Computed values

compound & space group & system & theory & result \\
\hline
benitoite-type BaO9Si4 & - & CB electrons & r2SCAN with spin–orbit coupling & highest power factor over relaxation time (900 K) 19 ×10¹⁰ W/(m K² s) \\
Ge6Ir4Mg & I-42m, tetragonal & - & r²SCAN & quadrupole coupling size (Ir) 114 MHz; highest NQR line (Ir) 57.6 MHz \\